CrAl2Ga2 (Fmmm)
functional: WC
remark: doubtful: it includes the strain energy of another functional's geometry
energy of mixing from CrGa4 and CrAl4 in the Im-3m structure: -11.57 meV/atom

CrAl3Ga (R-3m)
functional: SCAN
remark: doubtful: the cell and its end members may not have kept one structure
energy of mixing from CrGa4 and CrAl4 in the Im-3m structure: -1.812 meV/atom